| Crystal | Case | Functional | Remark | Shortest distance from the molecule's N to the surface's Si [Å] | Shortest distance from the molecule's Hf to the surface's F [Å] | Elongation of the molecule's most stretched Hf-N bond on adsorption [%] | Net Bader charge of the adsorbed molecule [e] |
|---|---|---|---|---|---|---|---|
| amorphous SiO2 with 4.1 F per nm² | (cyclopentadienyl)tris(dimethylamido)hafnium adsorbed, 1.45 nm² cell | r²SCAN+rVV10 | one patch of a glass that a learned potential made; the slab has a lower form | 1.94 | 2.26 | 15 | 0.11 |